DFT results

CsAg2(SeO3)2 (space group P-1, #2) was studied in HSE, where its largest magnitude of the magnetisation integrated over one Ag-centred atomic sphere equals 0.22 μB and its largest magnitude of the magnetisation integrated over one O-centred atomic sphere equals 0.16 μB.

ScHf2Ir3 (space group P4/mmm) was studied in r²SCAN, where its DOS(EF) (with SOC) equals 0.54 per eV per atom and its cohesive energy Ec including the spin-orbit interaction equals 6.89 eV per atom.

Within r²SCAN, NaSrAlH6 (space group F-43m) is found to have a principal component of the electric field gradient at the sodium site of 0.00 ×10²¹ V/m², a principal component of the electric field gradient at the strontium site of 0.00 ×10²¹ V/m², a principal component of the electric field gradient at the aluminum site of 0.00 ×10²¹ V/m², a principal component of the electric field gradient at the hydrogen site of 0.46 ×10²¹ V/m², a H quadrupolar asymmetry parameter ηQ of 0.44 and a magnitude of e²qQ/h at the H site of 0.032 MHz.

Within r2SCAN+rVV10, Rb2LiTlTe2 (space group Ibam) is found to have a c-axis hole effective mass of 0.84 mₑ, a hole effective mass along [100] of 0.94 mₑ and an effective hole mass parallel to b of 28 mₑ.

Within r²SCAN, Sc6AsS5 (space group C2/m, #12) is found to have a σ_abs/V for a small spherical nanoparticle in water at λ = 400–700 nm of 35 μm²/μm³ and a σ_abs/V for a small spherical nanoparticle in water at λ = 700–1350 nm of 9.5 μm²/μm³.

Within r²SCAN, Y2PdPtGa4 (space group Amm2, #38) is found to have an Y 4d PDOS per atom integrated over occupied states of 2.1, an occupied Y 4d band center relative to the Fermi level of -2.61 eV, a Pd 4d PDOS per atom integrated over occupied states of 9.2, an occupied Pd 4d band center relative to the Fermi level of -3.56 eV, a Pt 5d PDOS per atom integrated over occupied states of 8.9 and an occupied Pt 5d band center relative to the Fermi level of -3.68 eV.

Within r²SCAN, Ti3TaSn2C2 (space group P3m1, #156) is found to have a Bader volume averaged over Ti sites of 9.8 Å^3, a Bader volume averaged over Ta sites of 14.1 Å^3, a Bader volume averaged over Sn sites of 25.0 Å^3 and a Bader volume averaged over C sites of 13.2 Å^3.

CuScTiS4 (space group Imma, #74) was studied in r²SCAN, where its bulk elastic modulus equals 89 GPa.

Within r²SCAN, Sc4Ni2RhZn (space group R-3m, #166) is found to have a σ_abs/V for a small spherical nanoparticle in water at λ = 400–700 nm of 21 μm²/μm³ and a σ_abs/V for a small spherical nanoparticle in water at λ = 700–1350 nm of 8.5 μm²/μm³.

Ag7Al3 (space group C2/m) was studied in r²SCAN, where its σ_abs/V for a small spherical nanoparticle in water at λ = 400–700 nm equals 18 μm²/μm³ and its σ_abs/V for a small spherical nanoparticle in water at λ = 700–1350 nm equals 3.0 μm²/μm³.

HoNiO3 perovskite (space group Pnma, #62) was studied in HSE (remark: 4f levels left out), where its calculated Eg (one spin channel) equals 3.83 eV.

K2W(O2)4 (space group R-3c, #167) was studied in r²SCAN, where its nearest-neighbour spacing d(O–O) equals 1.48 Å, its minimum W–O interatomic distance equals 1.96 Å and its minimum K–O interatomic distance equals 2.71 Å.